RhPd12Ag3 [P4/mmm] by TASK (remark: doubtful: the run may have ended in a false, metastable or unconverged electronic or spin state) → density of states within about 0.4 eV of the Fermi energy 1.180 states/eV per atom, spin polarization around the Fermi energy -1.06 %, max. atomic spin moment m_s 0.041 μB
Sc2BiS [R-3m] by DFT (PBEsol) → min. optical phonon freq. at Γ (imag. as negative) 127.8 cm⁻¹
ZrP2S6 [P42/m], Pb substituting for P, 1 in 8 by TASK → net μ_spin per cell 1 μB, max. atomic spin moment m_s 0.272 μB
Ta5Ru6Pt [Immm], (0 1 0) surface plane, 10.2 Å slab by DFT (r2SCAN) → mean distance to the closest neighbouring atom 2.588 angstrom, film thickness measured between the outermost atomic centers 9.614 angstrom, shortest nearest-neighbor distance 2.486 angstrom
AsP [R-3m], atomically thin sheet, 2L by vdW-DF3-opt2 → electron affinity (EA) 4.7 eV
ScPdGa [P-6m2], (11-20) surface, 10.9 Å film by MACE-MPA-0 (machine-learned potential) → surface energy σ 1.3 J/m2
Li6CuB4O10 [P1], point defect V_O[0] (site 4 of 10), 42-atom supercell, referenced to the pure elements by DFT (r2SCAN) (remark: doubtful: it includes the strain energy of another functional's geometry) → E_form 5.4 eV
monoclinic InVO4 [C2/m], Pb substituting for In (site 1 of 2), 1 in 4 by AM05 → net μ_spin per cell 1 μB, max. atomic spin moment m_s 0.135 μB
Mg4MnPd5 [P4/mmm] by DFT (r2SCAN) (remark: not the ground state) → heat of formation -0.7 eV atom⁻¹
C49 HfSi2 [Cmcm], Pb substituting for Si (next to 4 Hf and 4 Si), 5% Pb by TM → density of states within about 0.4 eV of the Fermi energy 0.282 states/eV per atom
Zn4S3Te [Cm], neutral Te vacancy (site 1 of 2), 32-atom cell, from the pure elements by r²SCAN+D3(BJ)-ATM → E_form 2.9 eV
Mo6CoAg [Pm-3], point defect Co_Ag[0], 32 atoms per supercell by DFT (PBEsol) → average nearest-neighbor outward relaxation at the defect site -0.061 angstrom, largest displacement magnitude among host-lattice atoms 0.062 angstrom
CsTiO6I [C2] by r²SCAN+rVV10 → theoretical electronic band gap 2.5 eV
Ca3Cu8Ga3 [P-1] by HISS → density of states within about 0.4 eV of the Fermi energy 0.313 states/eV per atom
Ba5InGa2 [I4/mcm] by DFT (r2SCAN) → density of states within about 0.4 eV of the Fermi energy 1.022 states/eV per atom
Cu4CdHgSi2O8 [Pm] by DFT (r2SCAN) → average volume per atom 12 Å3/atom
LaTaO4 [Cmc21], point defect Hf_La, substituted fraction x = 1/4 by DFT (r2SCAN) → lattice constant a 3.837 angstrom, b-axis lattice constant 14.97 angstrom, c-axis length 5.511 angstrom, average bond length at the dopant site (9 nearest neighbors) 2.522 angstrom, relative change in volume per atom -3.669 %
HfPt4S4Se6 [Cm] by optB88-vdW → theoretical electronic band gap 0.4 eV
NbNi2Al3 [P4/mmm], (110) surface, 8.1 Å film by WC → density of states within about 0.2 eV of the Fermi energy 0.639 states/eV per atom
Bi2InSbTe6, (010) thin film, thickness ≈ 10 Å, indices referred to the ordered cell, Ga substituted for the outermost Sb by DFT (PBEsol) → mean distance to the closest neighbouring atom 3.029 angstrom, z_max − z_min of the atomic positions 6.259 angstrom, nearest-neighbour separation between a substitutional atom and the host film 2.958 angstrom
LiInSe2 [I41/amd] by MS-B86bl → average volume per atom 23 Å3/atom
CaMg3Zn [P21/m], (010) surface, 4.3 Å film by hybrid DFT (HSE06) → theoretical electronic band gap 0.0 eV
CaMg2ZnN [P4/mmm] by RPA@r²SCAN (remark: doubtful: the cell and its end members may not have kept one structure) → alloy formation enthalpy from the Pm-3m parent compounds Ca3ZnN and Mg3ZnN 25.68 meV atom⁻¹
Hf8C4N [R-3m] by HISS (remark: doubtful: the average over energy may be far from the value at the Fermi level itself, and can even change the other way) → density of states within about 0.4 eV of the Fermi energy 0.257 states/eV per atom
LiBH4 [Ama2], neutral Li vacancy, 48-atom cell by DFT-LDA (remark: doubtful) → net μ_spin per cell 0.332 μB, max. atomic spin moment m_s 0.013 μB
SrZnGa2Sn [Imm2], (1 0 0) surface plane, 4.5 Å slab by rMS-RPBEl → theoretical electronic band gap 0.0 eV
K2HOCl [P21/m] by hybrid DFT (HSE06) → theoretical minimum direct band gap 5.406 eV
CaPo [Fm-3m] by GAM → average volume per atom 38 Å3/atom
HfZr2S3Se3 [Cm], atomically thin sheet, 1 monolayer by PET-OMat-S+D3(BJ) (machine-learned potential) → heat of formation -1.4 eV atom⁻¹
CrMn5Fe2 [I4/mmm], neutral Fe-on-Mn antisite (next to 4 Fe and 8 Mn), 32-atom cell by DFT (r2SCAN) (remark: doubtful) → spin polarization around the Fermi energy -38.15 %, net μ_spin per cell 72.25 μB, max. atomic spin moment m_s 3.574 μB
PdWP2 [P63/mmc], (11-20) surface plane, 8.5 Å slab by vdW-DF3-opt2 → density of states within about 0.2 eV of the Fermi energy 0.486 states/eV per atom
LaSeO3F [P21/m], (010) surface, 7.4 Å film by vdW-DF3-opt2 (remark: doubtful: it includes the strain energy of another functional's geometry) → surface energy σ 0.4 J/m2